Simulation summary

[HSE06, intrinsic part, bands filled at 300 K] trigonal Bi4Te [P-3m1, No. 164]: spin-Hall conductivity (SHC) at the HSE06 level = 810 ħ/e S/cm, HSE06 intrinsic SHC for a spin current polarized along its flow direction = 192 ħ/e S/cm
[HSE06, intrinsic part, bands filled at 300 K] monoclinic MoTe2 [P21/m, No. 11]: spin-Hall conductivity (SHC) at the HSE06 level = -4 ħ/e S/cm, HSE06 intrinsic SHC for a spin current polarized along its flow direction = 59 ħ/e S/cm
[HSE06, intrinsic part, bands filled at 300 K] pilsenite (Bi4Te3): spin-Hall conductivity (SHC) at the HSE06 level = 541 ħ/e S/cm, HSE06 intrinsic SHC for a spin current polarized along its flow direction = 237 ħ/e S/cm
[HSE06, intrinsic part, bands filled at 300 K] trigonal Bi2SbTe3 [P-3m1, No. 164]: spin-Hall conductivity (SHC) at the HSE06 level = 124 ħ/e S/cm, HSE06 intrinsic SHC for a spin current polarized along its flow direction = 101 ħ/e S/cm